crystal  case  theory  remark  result
amorphous In-Ga-Zn-O (In:Ga:Zn = 1:3:2)  Zn atom (bonded to 4 O; 3.05 Å from the defect) at interstitial H (charge -1; as H on metal; nearest metals Zn at 1.8 Å, In at 1.8 Å, Ga at 2.6 Å, Zn at 2.9 Å and Zn at 3.0 Å)  r2SCAN  not checked against measurements; a learned potential made the glass; usually not the lowest form at this charge; without the cell's charged background, about 0.2 eV higher per unit of positive charge; with the core hole its sign may differ  Zn 1s binding energy shift without final-state effects, relative to the Zn average in the defect-free film 0.16 eV; ΔE_B(Zn 1s, initial state) with respect to the same site in the defect-free cell 0.00 eV
otherwise clean Si0.5Ge0.5 (001) surface with its 2×1 reconstruction  reaction H* + H* → H2(g) (recombinative desorption) at the two atoms of one dimer (Si-H and Si-H), periodic surface cell, 2.46 nm²  r2SCAN+rVV10  one random arrangement of the alloy  zero-point vibrational energy correction to the barrier height -0.11 eV; difference in zero-point energy between the separated products and the reactant state (products minus reactant) -0.16 eV
low quartz (SiO2)  Ir interstitial (Ir_i), overall spin moment 1 μB when the defect charge is 0, 0 μB when it is -1  DD-r2SCAN  -  generalised configuration coordinate offset ΔQ between the 0 and -1 charge states 6.34 amu^½ Å; largest atom displacement on changing charge state, 0/-1 0.36 Å
Si (Fd-3m) with Ga on 1.56% of the Si sites (7.7×10²⁰ cm⁻³)  periodic array of neutral dopants, at the undoped r2SCAN lattice  r2SCAN  not checked against measurements  theoretical ΔE_g from dopant-induced strain only 0.004 eV
otherwise clean AlN(11-20)  reaction NH2* → NH* + H* (decomposition of an adsorbed fragment; the group's H moves to a surface N atom that is three or more bonds from its site, and its N atom bonds to a surface Al atom that is two bonds from its site) at two bonded surface atoms (Al-NH2 and N-H), slab area 1.07 nm² per cell  transition-state theory on r2SCAN+rVV10  this method missed its lab check on barriers  log10 of the barrier-crossing rate constant (k in s⁻¹) at 1100 °C 6.3; log10 of the barrier-crossing rate constant (k in s⁻¹) at 1350 °C 7.3; log10 of the barrier-crossing rate constant (k in s⁻¹) at 1600 °C 8.0
reduced-density amorphous InGaZnO4 (ρ = 5.24 g cm⁻³)  Ga atom (bonded to 4 O; 3.78 Å from the defect) at an O vacancy holding one H (charge -1; as H on metal; the missing O was bonded to 1 In, 2 Ga and 1 Zn; nearest metals Zn at 1.6 Å, In at 2.0 Å, Ga at 2.3 Å, In at 3.2 Å and Ga at 3.4 Å)  LAK on r2SCAN geometries  such values missed their lab check; a learned potential made the glass; it may ionize in a larger cell; metals trap two of the electrons, and in HSE06 such forms are almost never as stable as charge +1  gallium-71 quadrupolar coupling C_Q 13.7 MHz
gas-phase DEA channel TaCl4(NC4H8) + e⁻ → TaCl4 + NC4H8⁻  ligand: pyrrolidino  r2SCAN-D4//ωB97X-D3(BJ)  not checked against measurements  thermochemical threshold E_th(0 K) 2.78 eV
a-HfO2 with an areal fluorine density of 6.7×10¹⁴ cm⁻²  reaction HfI3* + F* + SiI4(g) → HfI4* + SiFI3(g) at a top Hf atom (originally bonded to 5 F and 1 O), 1.19 nm^2 surface supercell  RPBE//r2SCAN+rVV10  not checked against measurements; a state may be metastable; one patch of a glass that a learned potential made; the surface is metastable, as it has a lower form  reaction energy for uptake of the ligand 0.04 eV
gas-phase reaction MoHCl3 → MoCl2 + HCl  -  ωB97M(2)//PBE0-D3(BJ)  not checked against measurements; the products need a change of spin  one-step activation enthalpy at 298 K 255.1 kJ/mol
Mg-substituted polar orthorhombic Hf0.5Zr0.5O2 with Mg on 3.12% of cation sites and 1.56% of the O sites vacant to compensate it  (111)-oriented film at +2% epitaxial strain, biaxial, one Zr16Hf15MgO63 special quasirandom structure, uniform switching in which polar layers become spacers and vice versa  LDA  not checked against measurements  energy difference between the reversed and initial states at fixed dopant positions 14.6 meV per formula unit; ferroelectric polarization P_s along c, half of the total reversal 2P_s 48.2 μC/cm2
Si adlayer on the Mo(111) surface  cell cross-section 1.2 nm^2  RPBE//rev-vdW-DF2  lies above a mixture of thinner and denser layers in rev-vdW-DF2  mean reaction energy per adsorbate for forming the adlayer from SiH4(g) and H2(g), at 2.5 nm⁻² -1.66 eV
gas-phase reaction Al(Me-amd)Cl2 → Al(CH3NC(CH3)NCH2)Cl2 + H  Me-amd: N,N'-dimethylacetamidinate  a collision-limit estimate on CCSD(T)//PBE0-D3(BJ) with Lindemann falloff  not checked against measurements  log10 of the upper-bound first-order rate constant (s⁻¹) at 300 °C under 100 Pa of N2 -17.7